{"compound": "wurtzite beryllium monoxide", "system": "boron replacing beryllium (B_{Be}), C1 geometry, q = -3", "method": "HSE06 at r2SCAN's lattice", "B–O bond length at the defect [Å]": 1.385}